Computed values

Compound, Case, Functional, Remark, "Adsorption energy for molecular (undissociated) adsorption, negative if favorable [eV]"
a-SiO2 with a surface OH coverage of 4.1 per nm², "tetrakis(dimethylamido)hafnium adsorbed on a full inhibitor layer of dichlorodimethylsilane (bound by SiMe2Cl2 + H* → SiC2H6Cl* + HCl; 2.8 per nm²), less one molecule per cell,, 1.45 nm² cell", ωB97M-V//r2SCAN+rVV10, not checked against measurements; one patch of a glass that a learned potential made; the slab has a lower form, -0.91